Simulation summary

FeN₂F₂ in No. 12 | r²SCAN+rVV10 | electron effective mass parallel to the layers: 28 m₀ | electron DOS effective mass: 23 m₀ | effective conduction band density of states (300 K): 2.7e+21 cm^-3 | ΔE to next CB (same spin): 0.16 eV | m*_DOS,h: 41 m₀ | 300 K effective density of valence-band states N_V: 6.6e+21 cm^-3